Ni-site Ru at the (111) twin boundary in NiSi (MnP structure type) (Ni substitutional site, 1.6 Å off the boundary plane, 1 solute/1.14 nm²) was studied in r²SCAN (remark: not checked against measurements), where its energy of the segregated solute minus that of the solute on a substitutional site in bulk NiSi equals 0.30 eV.

the bond scission of adsorbed OCHCC(O)O that gives CHCC(O)O* and O* on iridium (100) was studied in optB88-vdW//rev-vdW-DF2 (remark: not checked against measurements), where its ΔrE for separately adsorbed species equals 0.26 eV.

An O atom (bonded to 2 Ga and 1 Zn at 1.83 to 1.88 Å) in non-crystalline Ga-Zn oxide of metal composition Ga:Zn = 1:2 (sample 5, generated by quenching, no defect introduced) was studied in r²SCAN with semicore states (remark: such values missed their lab check; a learned potential made the glass), where its ¹⁷O quadrupole coupling constant (C_Q) equals 5.80 MHz.

Within GGA-PBEsol, the band of the bend of OH bonded to three Zn (the higher in wavenumber of 2 such; 4 modes per cell) at the reacting site before the step O-H* + HfCl4 → O-HfCl3* + HCl on hydroxylated wz-ZnO(0001) with 5.6 OH per nm² in bridging positions (cell covering 1.1 square nanometres) (remark: such values missed their lab check in r2SCAN+rVV10; the slab has an unscreened polarization field) is found to have a harmonic band position averaged over modes with intensities as weights of 579 cm^-1.

Within HISS, an unsaturated bond on three-coordinate Si (nearest neighbors Ge, O and Si) near the boundary between SiO2 and the (001) face of Si0.5Ge0.5 strained to the lattice parameter of Si (0.7 Å into the Si0.5Ge0.5 from interface 2, total charge 0, reaction: Si• + HF → Si-F + H) (remark: one path at one site in one model; the released atom ends up bonded, not free; an end point may not be fully relaxed; more than one step, with one saddle converged; the path dips below its end; not checked against measurements) is found to have a reverse barrier of 1.21 eV.

Within r²SCAN molecular dynamics, one impact of a neutral 5 eV H atom on pristine TiN(100) (incident along the normal, aimed at a point 0.1 Å from the highest Ti atom, on a line that passes 0.10 Å from Ti 0.2 Å below the top and 0.10 Å from N 2.2 Å below the top, slab at 0 K) (remark: one trajectory, not a mean; leaves out the loss to the electrons, which may be larger) is found to have a H projectile depth at deepest penetration (from the topmost host atom, positive downward) of -0.86 Å, a minimum projectile–N distance along the trajectory of 2.20 Å, a minimum projectile–Ti distance along the trajectory of 1.03 Å, a max. recoil KE of any Ti slab atom of 0.19 eV and a max. recoil KE of any N slab atom of 0.06 eV.

Ir on Si's site in ZrSiO4 in I41/amd was studied in DD-RSH-CAM, where its r_min(Ir–O), charge state q = +3 equals 1.72 Å, its off-center displacement of Ir (charge state +3) equals 0.32 Å, its r_min(Ir–O), charge state q = +2 equals 1.74 Å, its off-center displacement of Ir (charge state +2) equals 0.31 Å, its r_min(Ir–O), charge state q = +1 equals 1.80 Å and its off-center displacement of Ir (charge state +1) equals 0.00 Å.

Within PBEsol on rescaled r²SCAN geometries, boron trapped by the palladium vacancy in Pd2Si in P-62m (Pd vacancy plus B, lowest of the inequivalent sites, 2 Si and 4 Pd around it, vacancy formation energy included, B from α-rhombohedral B, removed Pd relative to pure Pd) (remark: not checked against measurements; a site further from the vacancy may bind it more) is found to have a heat of solution without zero-point correction of 2.77 eV.